Computed values

- Cs3TlSn4 (Ama2): DFT-PBE ΔE<sub>f</sub> -0.28 eV atom⁻¹
- trigonal sodium lithium yttrium antimonide NaLi<sub>2</sub>YSb<sub>2</sub> (P-3m1): DFT-HSE06 ΔE<sub>f</sub> -0.91 eV atom⁻¹
- LiCrVF6 (P-31c): r²SCAN+U ΔE<sub>f</sub> -3.08 eV atom⁻¹
- monoclinic cesium copper titanium selenide CsCu<sub>3</sub>TiSe<sub>4</sub> (P2<sub>1</sub>/m): DFT-r2SCAN ΔE<sub>f</sub> -0.88 eV atom⁻¹